Simulation summary

crystal; symmetry; case; theory; theoretical widest gap in the density of states around EF [eV]; theoretical occupied-unoccupied gap [eV]; experiment
HgZn5S3Se3; P3m1; Mg_Zn defect (site 1 of 5), sublattice concentration 1/15; HSE06@PBE; 1.883; 1.883; -
TeSe; C2; -; PBE+rVV10L; 0.459; 0.459; Se0.5Te0.5 (alloy, P3121): optical gap 0.75 eV (approximate, nominal composition, optical absorption)